Crystal	Case	Method	Remark	Apparent activation energy along the proposed path, relative to the reactant in the gas phase [eV]
dissociation of adsorbed RhCl(CO)$_2$ into adsorbed Rh(CO)$_2$ and Cl on Cl-precovered Rh(211) (5.6 Cl atoms per nm²)	1.07 nm² surface supercell	RPBE//rev-vdW-DF2	any barrier to entering the layer is left out; no saddle, and the path may rise further	-0.67
NbF$_5$* → NbF$_4$* + F* elementary reaction on Si-terminated NbSi$_2$ ((10$\bar{1}$2) facet) with an F precoverage of 13.7 per nm²	1.53 nm² surface supercell	RPBE//rev-vdW-DF2	the surface itself rearranges; the layer rearranges into a higher form than its reference, and a lower one may exist; may include a further rebuilding of the surface; no saddle, and the path may rise further	4.59
dissociation RuCl2(CO)3* → RuCl(CO)3* + Cl* on the mixed Ru/Si-terminated RuSi(110) surface (CsCl structure) precovered with 16.5 Ru atoms per nm²	periodic surface cell of 0.97 square nanometres	RPBE//rev-vdW-DF2	the program warned about an electronic state; no saddle, as the path falls straight to the products; further bonds break past the saddle	-3.66
dissociation of adsorbed Si$_3$H$_8$ into adsorbed SiH$_3$SiH$_2$ and SiH$_3$ on the Co/Si-terminated CoSi(100) surface bearing 8.5 Cl atoms per nm²	1.17 nm² surface supercell	optB88-vdW//rev-vdW-DF2	the same calculation in rev-vdW-DF2 missed its lab check on clean surfaces' barriers; the surface itself rearranges; no saddle, and the path may rise further	2.14
the reaction AlHCl2* → AlCl2* + H* on Co(0001)	-	RPBE//rev-vdW-DF2	no saddle, as the path falls straight to the products; the top lies below the separated reactants or products	-0.68
the reaction AlH3(N(CH3)3)* → AlH3* + N(CH3)3* on Al-terminated θ-CuAl2(001) precovered with 6.2 I per nm²	1.46 nm² cell	RPBE//rev-vdW-DF2	the surface itself rearranges; any barrier to entering the layer is left out; no saddle, and the path may rise further	0.86
reaction Ni(Me-amd)2* → Ni(Me-amd)* + Me-amd* on Al/Ni-terminated NiAl(110) precovered with 5.5 C2H5 per nm²	1.64 nm² cell, Me-amd: N,N'-dimethylacetamidinate	rev-vdW-DF2	this method missed its lab check on clean surfaces' barriers; the barrier may be far too high, as the path may not begin at the reactant's lowest pose; counts from the reactant's rearranged layer; the top may be too high, as its layer is in a higher form than the reactant's; the search may have missed a lower arrangement of the layer; the barrier may be far too high, as the top wasn't joined to the reactant; getting through the layer probably has a higher barrier; no saddle, as the path falls straight to the products	0.22
reaction Si2H6* → 2 SiH3* on Ni/Si-terminated NiSi(111) precovered with 1.9 (EtCp) per nm²	1.54 nm² surface supercell	optB88-vdW//rev-vdW-DF2	the same calculation in rev-vdW-DF2 missed its lab check on clean surfaces' barriers; the barrier may be far too high, as the top wasn't joined to the reactant; any barrier to entering the layer is left out; no saddle, as the path falls straight to the products	0.24
AlH(CH$_3$)$_2$* → Al(CH$_3$)$_2$* + H* on Ti-precovered, Al-terminated Al$_3$Ti(110) (17.9 Ti/nm²)	1.4 nm² surface supercell	optB88-vdW//rev-vdW-DF2	the same calculation in rev-vdW-DF2 missed its lab check on clean surfaces' barriers; the surface itself rearranges; the program warned about an electronic state; no saddle, as the path falls straight to the products; a reactant or product has no intact minimum	-3.82
the reaction AlH2(CH3)* → AlH2* + CH3* on Al/Ru-terminated RuAl(110)	-	optB88-vdW//rev-vdW-DF2	the same calculation in rev-vdW-DF2 missed its lab check; the barrier may be far too high, as the path may not begin at the reactant's lowest pose; no saddle, as the path falls straight to the products	-2.59
O$_3$(a) → O$_2$(a) + O(a) on the Ni(111) facet	-	rev-vdW-DF2	this method missed its lab check; it probably has a faster way to split; no saddle, as the path falls straight to the products; further bonds break past the saddle	-2.95